Simulation summary

At the LAK with a full core hole on r2SCAN geometries level, an O atom (neighbours Ga at 1.81 Å (which has 5 O), Ga at 1.91 Å (5 O), Zn at 1.94 Å (5 O)) in a-In–Ga–Zn–O with cation ratio In:Ga:Zn = 1:4:1 (quenched structure 4, no defects, broadening of 1 eV, energy axis shifted so the ZnO peak matches experiment) (remark: such values missed their lab check; a learned potential made the glass) shows an O K-edge absorption threshold (taken at a cross-section of 0.25 Mb) of 532.57 eV, an O K-edge XAS centroid (528–548 eV) of 538.57 eV, a position of the 1st of 3 absorption peaks at the O K edge of 533.8 eV, an O K-edge absorption peak energy (2nd of 3 peaks) of 537.6 eV and an O K-edge XANES peak position (peak 3 of 3) of 540.5 eV. According to LAK with a full core hole on r2SCAN geometries, an O atom (neighbours Ga at 1.80 Å (which has 4 O), Ga at 1.83 Å (4 O), In at 2.17 Å (6 O)) in InGaZnO₄ (amorphous, low density, 5.53 g/cm³) (quenched structure 7, no defects, broadening of 1 eV, energy axis shifted so the ZnO peak matches experiment) (remark: such values missed their lab check; a learned potential made the glass) has an O K-edge absorption threshold (taken at a cross-section of 0.25 Mb) of 532.59 eV, an O K-edge XAS centroid (528–548 eV) of 538.90 eV and an energy of the absorption maximum in the single-peaked O K-edge spectrum of 537.0 eV. At the r2SCAN with a full core hole level, an O atom (of a hydroxyl; neighbours Zn at 1.90 Å (which has 4 O), Zn at 2.03 Å (4 O), In at 2.35 Å (5 O); H at 1.002 Å; 1.0 Å from the defect) at interstitial H (charge +1; as a hydroxyl; nearest metals Zn at 2.5 Å, Zn at 2.5 Å, In at 2.7 Å, In at 3.0 Å and In at 3.0 Å) in amorphous indium-zinc oxide (1:1 In:Zn) (smeared by 1 eV, energy axis anchored to the peak position measured for ZnO) (remark: such values missed their lab check; a learned potential made the glass) shows an O K-edge absorption threshold (taken at a cross-section of 0.25 Mb) of 533.59 eV, an O K-edge XAS centroid (528–548 eV) of 539.53 eV, a position of the 1st of 2 absorption peaks at the O K edge of 535.9 eV and an O K-edge absorption peak energy (2nd of 2 peaks) of 538.5 eV. At the r2SCAN with half a core hole level, an O atom (neighbours Ga at 1.90 Å (which has 5 O), In at 2.13 Å (5 O), In at 2.14 Å (6 O), In at 2.38 Å (7 O)) in amorphous In-Ga oxide (In:Ga = 1:1) (defect-free, quenched sample 8, 1 eV broadening, energy scale calibrated to ZnO's measured peak) (remark: such values missed their lab check; a learned potential made the glass) shows an O K-edge absorption threshold (taken at a cross-section of 0.25 Mb) of 531.89 eV, an O K-edge XAS centroid (528–548 eV) of 538.81 eV, a position of the 1st of 2 absorption peaks at the O K edge of 533.9 eV and an O K-edge absorption peak energy (2nd of 2 peaks) of 539.3 eV.